First-principles data

Q: What does DFT-PBE give for HoB<sub>2</sub> in P6/mmm (biaxially strained by +1% in the (0001) plane)?
A: The strain along the (0001) plane normal is -0.398 %.

Task: estimate the DFT (LDA) result for ScInGa2O6 in R3 (-1.5% biaxial strain in the (0001) plane).
Answer: strain along the (0001) plane normal 1.476 %

Q: What does DFT-PBE give for WMoN2 in P-3m1 (-1% biaxial strain in the (0001) plane)?
A: The strain along the (0001) plane normal is 0.615 %.

Q: What does PBE+D3(BJ) give for Mo2Se3Te in P3m1 (-1% biaxial strain in the (0001) plane)?
A: The strain along the (0001) plane normal is 0.424 %.

Q: What does DFT-PBEsol give for MnSbO<sub>3</sub> in R3m (biaxially strained by -3% in the (0001) plane)?
A: The strain along the (0001) plane normal is 2.273 %.

Task: estimate the DFT-PBE result for HfZrTiN<sub>3</sub> in P-6m2 (biaxially strained by +1% in the (0001) plane).
Answer: strain along the (0001) plane normal -0.372 %

Q: What does DFT-PBE give for Ni2Ge in P63/mmc (-2% biaxial strain in the (0001) plane)?
A: The strain along the (0001) plane normal is 1.615 %.

Q: What does DFT-PBE give for AuCuSn<sub>2</sub> in P-6m2 (biaxially strained by -1.6% in the (0001) plane)?
A: The strain along the (0001) plane normal is 1.306 %.